| crystal | space group | functional | result |
|---|---|---|---|
| SiI4 | P-43m | LDA | lowest optical phonon frequency at Γ (imaginary shown as negative) 39.22 cm⁻¹ |
| MgHfB4 | Pmmm | SevenNet-0 (machine-learned potential) | enthalpy of formation -0.60 eV atom⁻¹ |